Crystal  Symmetry  Theory  Atomic volume [Å³/atom]
Nd3CuO6  P2/m  r2SCAN meta-GGA  14